Computed values

Au4 Ba3 Mg4 [I4̄3m, #217], Mössbauer signal from 197Au nuclei / r2SCAN / Mössbauer quadrupole splitting of gold -1.94 mm/s / principal component of the electric field gradient at the gold site -18.3 ×10²¹ V/m² / gold electric field gradient (EFG) asymmetry parameter 0.00
Au1 Ru2 Ta1 [P4/mmm, #123], Mössbauer signal from 197Au nuclei / r2SCAN / Mössbauer quadrupole splitting of gold -0.06 mm/s / principal component of the electric field gradient at the gold site -0.58 ×10²¹ V/m² / gold electric field gradient (EFG) asymmetry parameter 0.00